First-principles data

a free-standing (100) film of 6 cation layers cut from polar orthorhombic (Pca21) ZrO2, polar axis c, with 2 H2O taken up on each face per 26 Å² cell by r²SCAN+rVV10 (remark: not checked against measurements; sensitive to the arrangement of H) => magnitude of the vacuum potential step across the slab 0.00 eV, ionisation potential shift relative to the clean slab (measured from the bulk valence band maximum, averaged over the two faces) -1.49 eV
unsupported (011) nanosheet comprising 8 cationic layers of m-HfO$_2$ (P21/c), with 3 × (O replaced by NH) on each face per 37 Å² cell by r²SCAN on r²SCAN+rVV10 geometries (remark: not checked against measurements; sensitive to the arrangement of H) => magnitude of the vacuum potential step across the slab 0.01 eV